[r2SCAN] Rb6Au2I3Br (C2/m): temperature coefficient of the valence band edge at 300 K (fixed lattice) = 1.05 meV/K, zero-point renormalization of the valence band maximum at fixed lattice parameters = 133 meV, VB edge energy shift ΔE_v at 300 K excluding lattice expansion = 396 meV
[r2SCAN] MgCd3Te4 (P-43m): slope of the CB edge energy vs. temperature at T = 300 K in a fixed cell = -0.19 meV/K, conduction band edge shift due to zero-point motion in a fixed cell = -19 meV, phonon-induced CBM shift at T = 300 K in a fixed cell = -67 meV
[r2SCAN] CuAu-ordered Ga2SbAs: slope of the CB edge energy vs. temperature at T = 300 K in a fixed cell = -0.07 meV/K, conduction band edge shift due to zero-point motion in a fixed cell = -8 meV, phonon-induced CBM shift at T = 300 K in a fixed cell = -24 meV
[r2SCAN] NdTm3S6 (P21/m): temperature coefficient of the valence band edge at 300 K (fixed lattice) = 0.20 meV/K, zero-point renormalization of the valence band maximum at fixed lattice parameters = 68 meV, VB edge energy shift ΔE_v at 300 K excluding lattice expansion = 103 meV
[r2SCAN] Lu2Si2O7 (C2/m): slope of the CB edge energy vs. temperature at T = 300 K in a fixed cell = -0.33 meV/K, conduction band edge shift due to zero-point motion in a fixed cell = -202 meV, phonon-induced CBM shift at T = 300 K in a fixed cell = -255 meV
[r2SCAN] BeSnP2 (I-42d): temperature coefficient of the valence band edge at 300 K (fixed lattice) = 0.11 meV/K, zero-point renormalization of the valence band maximum at fixed lattice parameters = 34 meV, VB edge energy shift ΔE_v at 300 K excluding lattice expansion = 54 meV
[r2SCAN] Ba2MgB2S6 (C2/m): temperature coefficient of the valence band edge at 300 K (fixed lattice) = 0.28 meV/K, zero-point renormalization of the valence band maximum at fixed lattice parameters = 111 meV, VB edge energy shift ΔE_v at 300 K excluding lattice expansion = 164 meV
[r2SCAN] HfTiO4 (P-1): slope of the CB edge energy vs. temperature at T = 300 K in a fixed cell = -0.25 meV/K, conduction band edge shift due to zero-point motion in a fixed cell = -344 meV, phonon-induced CBM shift at T = 300 K in a fixed cell = -383 meV
[r2SCAN] KNdPdO3 (C2/m): temperature coefficient of the valence band edge at 300 K (fixed lattice) = 0.16 meV/K, zero-point renormalization of the valence band maximum at fixed lattice parameters = 178 meV, VB edge energy shift ΔE_v at 300 K excluding lattice expansion = 203 meV
[r2SCAN] ScAl7N8 (Cm): temperature coefficient of the valence band edge at 300 K (fixed lattice) = 0.26 meV/K, zero-point renormalization of the valence band maximum at fixed lattice parameters = 243 meV, VB edge energy shift ΔE_v at 300 K excluding lattice expansion = 282 meV
[r2SCAN] stannite Cu2ZnGeS4 (I-42m): slope of the CB edge energy vs. temperature at T = 300 K in a fixed cell = -0.20 meV/K, conduction band edge shift due to zero-point motion in a fixed cell = -46 meV, phonon-induced CBM shift at T = 300 K in a fixed cell = -82 meV
[r2SCAN] CuAu-ordered GaAlAs2 (P-4m2): slope of the CB edge energy vs. temperature at T = 300 K in a fixed cell = -0.15 meV/K, conduction band edge shift due to zero-point motion in a fixed cell = -22 meV, phonon-induced CBM shift at T = 300 K in a fixed cell = -54 meV